At the HSE06+D3(BJ) level, Ba2AsPS6 (space group R3) shows a calculated band gap of 2.59 eV. According to DFT (PBEsol), BiIn$_{4}$Sb$_{2}$Se (space group I-42m) (remark: without LO-TO splitting) has a highest zone-center phonon of 166 cm⁻¹.